Task: estimate the MACE-MPA-0 (machine-learned potential) result for Cs2TiWN4 (I-4).
Answer: lowest zone-centre optic mode frequency (negative when imaginary) 37.88 1/cm

Q: What does SevenNet-l3i5 (machine-learned potential) give for Ga2Sc3N5 (C2/m)?
A: The lowest zone-centre optic mode frequency (negative when imaginary) is 89.58 1/cm.

Task: estimate the vdW-DF-cx result for Ga2Se2S (R3m).
Answer: lowest zone-centre optic mode frequency (negative when imaginary) 32.39 1/cm

Q: What does PET-MAD-S 1.6 (machine-learned potential) give for RbCaSbBr6 (P312)?
A: The lowest zone-centre optic mode frequency (negative when imaginary) is 21.68 1/cm.

Task: estimate the SevenNet-0 (machine-learned potential) result for Zn3Mn3Se2Te4 (P3m1).
Answer: lowest zone-centre optic mode frequency (negative when imaginary) 21.16 1/cm

Task: estimate the r2SCAN+D3(BJ) result for C5H8F4N2O (C2/c) (under an applied pressure of 1 GPa).
Answer: lowest zone-centre optic mode frequency (negative when imaginary) 24.55 1/cm

Task: estimate the rev-vdW-DF2 result for CO2 (P42/mnm) (under an applied pressure of 2 GPa).
Answer: lowest zone-centre optic mode frequency (negative when imaginary) 126.2 1/cm

Q: What does MACE-MPA-0 (machine-learned potential) give for VSb3N5 (Cm)?
A: The lowest zone-centre optic mode frequency (negative when imaginary) is 38.59 1/cm.

Q: What does PBEsol give for In3PAsSb (P3m1)?
A: The lowest zone-centre optic mode frequency (negative when imaginary) is 30.83 1/cm.

Task: estimate the SevenNet-l3i5 (machine-learned potential) result for PtCo2PdNi4 (P-4m2).
Answer: lowest zone-centre optic mode frequency (negative when imaginary) 90.62 1/cm

Task: estimate the r2SCAN result for Ti3Ru4Zn (R-3m).
Answer: lowest zone-centre optic mode frequency (negative when imaginary) 139.5 1/cm

Q: What does MACE-MPA-0 (machine-learned potential) give for Cu3NO3Se (R3c)?
A: The lowest zone-centre optic mode frequency (negative when imaginary) is 22.04 1/cm.